First-principles data

1. near-interface V_Ge in a SiO$_{2}$/Si$_{0.5}$Ge$_{0.5}$(001) stack (Si$_{0.5}$Ge$_{0.5}$ strained to the Si lattice), distance into Si$_{0.5}$Ge$_{0.5}$ from interface 2: 9.0 Å, first coordination shell of 2 Ge and 2 Si: DFT (r2SCAN) (remark: one site in one model; one charge is only metastable; the defect moves or rebonds away from this site; the same calculation in HSE06 missed its lab check) transition level above valence band of Si0.5Ge0.5 (-3/-4) 1.02 eV